Computed values

With GLLB-SC, we obtain for Pb3GeSSe3 [Cm] an electron effective mass m* of 0.21 m_e.